First-principles data

1. Pd6TiZr (P63/mmc): rev-vdW-DF2 (remark: doubtful: it includes the strain energy of another functional's geometry) enthalpy of mixing ΔH_mix from the P63/mmc end members TiPd3 and ZrPd3 9.805 meV per atom